Task: estimate the r2SCAN+rVV10 with HSE06 band edges result for F-43m CdTe(110) on Pm-3m TlBr(110).
Answer: valence offset (film less substrate) 0.933 eV and conduction offset (film less substrate) 0.374 eV

Task: estimate the r2SCAN+rVV10 result for K2PdCl4(100)/InP(111)A, fit 3.
Answer: work of separation 0.262 J/m², shortest distance across 2.95 Å and interface dipole -1.39 eV

Q: What does r2SCAN+rVV10 with HSE06 band edges give for I41/a BaMoO4(001) on Fd-3m Ge(100)?
A: The valence offset (film less substrate) is -4.82 eV and the conduction offset (film less substrate) is 0.0342 eV.

Task: estimate the r2SCAN+rVV10 with HSE06 band edges result for the LiBr(110)/Rb2S3(100) interface, fit 3.
Answer: valence offset (film less substrate) -1.68 eV and conduction offset (film less substrate) 2.06 eV